Within r²SCAN with a full core hole, an O atom (neighbours Ga at 1.82 Å (which has 4 O), In at 2.10 Å (5 O), In at 2.13 Å (6 O)) in underdense amorphous InGaZnO₄ of density 4.75 g/cm³ (non-defective cell, melt-quench realization 2, spectrum broadened by 1 eV, photon energies calibrated using the experimental ZnO peak) (remark: such values missed their lab check; a learned potential made the glass) is found to have an onset of the O K-edge absorption (where the cross-section reaches 0.25 Mb) of 531.91 eV, a centroid of the O K-edge absorption (over 528 to 548 eV) of 538.67 eV, a peak energy of the O K-edge absorption (1st of 3 peaks) of 535.7 eV, a peak energy of the O K-edge absorption (2nd of 3 peaks) of 538.0 eV and a peak energy of the O K-edge absorption (3rd of 3 peaks) of 546.0 eV. An O atom (neighbours Ga at 1.85 Å (which has 4 O), Zn at 2.03 Å (4 O), In at 2.12 Å (5 O); 3.22 Å from the defect) at an O vacancy (charge 0; the missing O was bonded to 3 In; nearest metals In at 1.3 Å, In at 2.2 Å, In at 3.0 Å, Zn at 3.3 Å and In at 3.3 Å) in a-InGaZnO (In:Ga:Zn = 5:1:6) (1 eV line broadening, absolute energy scale set by the measured peak of ZnO) was studied in LAK with a full core hole on r²SCAN geometries (remark: such values missed their lab check; a learned potential made the glass; includes a lasting rearrangement of the glass), where its onset of the O K-edge absorption (where the cross-section reaches 0.25 Mb) equals 531.72 eV, its centroid of the O K-edge absorption (over 528 to 548 eV) equals 538.12 eV, its peak energy of the O K-edge absorption (1st of 4 peaks) equals 533.6 eV, its peak energy of the O K-edge absorption (2nd of 4 peaks) equals 537.3 eV, its peak energy of the O K-edge absorption (3rd of 4 peaks) equals 539.5 eV and its peak energy of the O K-edge absorption (4th of 4 peaks) equals 544.2 eV. An O atom (neighbours Zn at 1.95 Å (which has 4 O), In at 2.05 Å (5 O), In at 2.11 Å (6 O)) in amorphous In-Zn mixed oxide with a molar In-to-Zn ratio of 1:1 (non-defective cell, melt-quench realization 1, spectrum broadened by 1 eV, photon energies calibrated using the experimental ZnO peak) was studied in r²SCAN with half a core hole (remark: such values missed their lab check; a learned potential made the glass), where its onset of the O K-edge absorption (where the cross-section reaches 0.25 Mb) equals 531.29 eV, its centroid of the O K-edge absorption (over 528 to 548 eV) equals 538.71 eV, its peak energy of the O K-edge absorption (1st of 4 peaks) equals 533.3 eV, its peak energy of the O K-edge absorption (2nd of 4 peaks) equals 537.5 eV, its peak energy of the O K-edge absorption (3rd of 4 peaks) equals 542.9 eV and its peak energy of the O K-edge absorption (4th of 4 peaks) equals 545.6 eV. Within r²SCAN with a full core hole, an O atom (neighbours Ga at 1.80 Å (which has 4 O), Ga at 1.96 Å (6 O), In at 2.09 Å (5 O)) in a-InGaZnO (In:Ga:Zn = 1:1:2) (non-defective cell, melt-quench realization 2, spectrum broadened by 1 eV, photon energies calibrated using the experimental ZnO peak) (remark: such values missed their lab check; a learned potential made the glass) is found to have an onset of the O K-edge absorption (where the cross-section reaches 0.25 Mb) of 532.12 eV, a centroid of the O K-edge absorption (over 528 to 548 eV) of 539.00 eV, a peak energy of the O K-edge absorption (1st of 4 peaks) of 534.9 eV, a peak energy of the O K-edge absorption (2nd of 4 peaks) of 537.9 eV, a peak energy of the O K-edge absorption (3rd of 4 peaks) of 540.3 eV and a peak energy of the O K-edge absorption (4th of 4 peaks) of 546.2 eV.